Compound  Symmetry  System  Theory  Electron affinity χ [eV]  measured
Pb3P2S8(110)  P2_13, cubic  outermost layer half a plane of Pb2S4, subsurface S, from the bulk band edges  r2SCAN+rVV10  3.6  -
gadolinium aluminum oxide (GdAl22O34)  P-1, triclinic  (001) slab, outermost layer GdO2, subsurface 2 Al, from the bulk band edges  HSE06  1.8  -
SiO2 (silica)  Ibam, orthorhombic  (010) slab, outermost layer O, subsurface Si, from the bulk band edges  r2SCAN  3.0  SiO2 (amorphous): electron affinity 0.9 eV (300 K, approximate)
SrMn(SeO3)2(001)  P2_1/c, monoclinic  outermost layer MnSeO, subsurface half a plane of O, half a plane of O and O, from the bulk band edges  HSE06  1.1  -
YZr4O9  P1  (001) surface, ending in O over Zr and O, from the bulk band edges  HSE06  1.8  -
Ba3ZnTiWO9(11-20)  P6_3mc, hexagonal  outermost layer 2 O, subsurface O, from the bulk band edges  HSE06  2.5  -
ZnRhF6  R-3  (01-12) surface, ending in F over 2 F, from the bulk band edges  r2SCAN  8.0  -
MnTe2S6  C2/m  (10-1) surface, ending in S over Te, from the bulk band edges  r2SCAN+rVV10  5.1  -